| Formula | Symmetry | Case | Functional | Result |
|---|---|---|---|---|
| AsTe₂ | C2/m, no. 12 | - | rVV10 | density of states N(E) averaged over approximately EF ± 0.2 eV 0.454 states/eV per atom |
| AlGa₃Ca₂ | Cm, no. 8 | - | DFT (LDA) | density of states N(E) averaged over approximately EF ± 0.2 eV 0.340 states/eV per atom |
| In₂Pt₂CdMg | P4̄m2, no. 115 | - | DFT-PBEsol | density of states N(E) averaged over approximately EF ± 0.2 eV 0.410 states/eV per atom |
| Al₃CuMoNb | R3m, no. 160 | - | DFT-r2SCAN | density of states N(E) averaged over approximately EF ± 0.2 eV 0.300 states/eV per atom |
| Ag₂RaCl₆ | Immm, no. 71 | - | DFT-r2SCAN | density of states N(E) averaged over approximately EF ± 0.2 eV 0.324 states/eV per atom; Voigt–Reuss–Hill shear modulus 9.53 GPa; VRH-averaged elastic modulus E 26.13 GPa; polycrystalline Poisson's ratio ν (Hill average) 0.371; longitudinal sound speed in the polycrystalline material 3.258 km/s; S-wave velocity of the polycrystalline material 1.477 km/s |
| PtReHfSe₆ | P3m1, no. 156 | - | DFT (LDA) | density of states N(E) averaged over approximately EF ± 0.2 eV 0.491 states/eV per atom; spin polarization near the Fermi level 28.17 %; largest on-site spin moment 0.601 μ_B |
| tetragonal CuSrO₂ | - | +1.2% uniaxial strain along [110] | DFT-HSE06 | density of states N(E) averaged over approximately EF ± 0.2 eV 0.141 states/eV per atom |
| HgP₂ | I4₁22, no. 98 | - | SCAN | density of states N(E) averaged over approximately EF ± 0.2 eV 0.077 states/eV per atom |
| RuTi₂Hf₂ | R3̄m, no. 166 | on the lattice of Ti2Nb2Ru | r2SCAN+rVV10 | density of states N(E) averaged over approximately EF ± 0.2 eV 0.834 states/eV per atom |
| CaBa₃ | Fm3̄m, no. 225 | on the lattice of Ba3Sr | AM05 | density of states N(E) averaged over approximately EF ± 0.2 eV 1.677 states/eV per atom |
| Au4ZnGe2 | P4/mmm | - | DFT-HSE06 | density of states N(E) averaged over approximately EF ± 0.2 eV 0.236 states/eV per atom |
| AlB₃As₄ | R3m, no. 160 | on the lattice of AlB3P4 | DFT-HSE06 | density of states N(E) averaged over approximately EF ± 0.2 eV 0.057 states/eV per atom |